Simulation summary

With GGA-PBEsol, we obtain for a neutral Ti-on-Al antisite (Ti_Al) (next to 3 Al, 12 Co and 1 Ti) in TiNbCo8Al2 (space group P3m1) (36-atom cell) an electronic density of states near the Fermi level (within about 0.4 eV) of 1.259 states/eV per atom, a spin polarisation in the vicinity of the Fermi level of -14.16 %, a net spin magnetization integrated over the cell of 10.58 Bohr magnetons and a largest atomic spin magnetic moment of 0.794 Bohr magnetons.
Calculations on Hf6VCN6 (space group I4/mmm) with GGA-PBEsol yield an electronic density of states near the Fermi level (within about 0.4 eV) of 0.376 states/eV per atom, a Voigt–Reuss–Hill shear modulus of 169.8 GPa, an isotropic Young's modulus in the Voigt–Reuss–Hill (VRH) scheme of 423.6 GPa, an elastic tensor component C11 of 523.6 GPa, an elastic tensor component C12 of 223.9 GPa and an elastic tensor component C13 of 123.0 GPa.